Simulation summary

r2SCAN predicts that Pt2CuAl [P4/mmm] has a resistivity ρ at 300 K of 11 μΩ cm.